formula; symmetry; method; crystal density [g cm⁻³]; average nearest-neighbor distance [angstrom]; a [angstrom]; mean V–neighbor distance (8 nearest neighbors) [angstrom]; mean Zr–neighbor distance (8 nearest neighbors) [angstrom]
V3Zr; Fm-3m, #225; GGA-PBEsol; 6.759; 2.690; 6.213; 2.690; 2.690